Simulation summary

KScSn2O6 (No. 38) by MACE-MPA-0 (machine-learned potential) => Hill-averaged shear modulus G_H 60.40 GPa, polycrystalline Young's modulus (Hill) 154.8 GPa, ν_H 0.281, polycrystalline longitudinal elastic wave velocity v_l 6.297 km s⁻¹, isotropic aggregate V_S 3.474 km s⁻¹, elastic-constant Debye temperature T_D 479.9 K